Calculated properties

Within PBEsol, B2 ruthenium monosilicide (+1% biaxial strain in the (001) plane) (remark: without LO-TO splitting) is found to have a highest zone-center phonon frequency of 229 cm⁻¹.
Within rSCAN, GaIn<sub>2</sub>As<sub>3</sub> (No. 9) (remark: doubtful: it includes the strain energy of another functional's geometry) is found to have an energy relative to the Imm2 order of -2.382 meV/atom.
Ni<sub>2</sub>Pt<sub>2</sub>GeSi<sub>3</sub> (No. 6) (-1.6% biaxial strain in the (100) plane) was studied in PBE (remark: doubtful), where its energy relative to the unstrained cell equals 6.052 meV/atom.
HfZrO<sub>4</sub> (No. 14) (-2.25% uniaxial strain along [001]) was studied in PBEsol, where its energy relative to the unstrained cell equals 3.405 meV/atom and its uniaxial stress, positive in tension equals -3.737 GPa.
Ga<sub>2</sub>V<sub>2</sub>Rb<sub>2</sub>O<sub>7</sub> (No. 44) was studied in PBE+U, where its largest spin moment on one atom equals 1.780 μB.
Within r2SCAN, TiVCuO<sub>4</sub> (No. 12) is found to have a computed gap between filled and empty bands at the mesh's k-points, which can be wider than the band gap (0 if under 0.1 eV) of 0.00 eV.
Within PET-MAD-S 1.6 (machine-learned potential), GeSi<sub>4</sub>C<sub>5</sub> (No. 119) (remark: without LO-TO splitting) is found to have a highest zone-center phonon frequency of 902 cm⁻¹.
Within PET-MAD-S 1.6+D3(BJ) (machine-learned potential), Ga<sub>2</sub>In<sub>2</sub>Se<sub>3</sub>Te (No. 156) (-2.4% biaxial strain in the (0001) plane) is found to have an energy relative to the unstrained cell of 9.943 meV/atom and a mean in-plane stress, positive in tension of -2.439 GPa.
Within PBEsol, InPb<sub>2</sub> (No. 139) is found to have a volume of 28.8 Å³ per atom.
Within PBE, NbBGe<sub>2</sub> (No. 160) is found to have a density of states within about 0.2 eV of the Fermi level of 0.324 states/eV per atom and a mean Fermi velocity of 6.650 10⁵ m/s.
Within PBE+D3(BJ), MoWTe<sub>4</sub> (No. 187) is found to have a computed smallest direct gap of 0.979 eV.
TaSiC<sub>2</sub> (No. 6) was studied in PBE, where its density of states within about 0.4 eV of the Fermi level equals 0.351 states/eV per atom.